DFT results

r2SCAN predicts that a Zn atom (neighbours O at 1.86 and 1.92 Å; nearest metal Ga at 2.70 Å; 1.83 Å from the defect) with the most spin in its sphere at an O vacancy (charge +1; the missing O was bonded to 1 Ga and 2 Zn; nearest metals Zn at 1.8 Å, Ga at 1.8 Å, Zn at 2.3 Å, Zn at 2.6 Å and Zn at 3.2 Å) in glassy InGaZnO4 (remark: a learned potential made the glass; it may ionize in a larger cell; this form is never the stable one in HSE06) has a l = 0 component of the spin population in the atom's PAW augmentation sphere of 0.072 electrons, a n_p↑ − n_p↓ within the atomic PAW sphere of 0.057 electrons and an atomic d spin population ρ_d within the PAW radius of 0.010 electrons.